First-principles data

CuO in P4/nmm; r2SCAN+D3(BJ); crystal density 5.817 g/cm3; mean NN distance 1.928 Å; average distance d_avg from Cu to the 4 nearest atoms 1.928 Å; vs experimental value: CuO (monoclinic, C2/c): density 6.4 g/cm³ (298 K)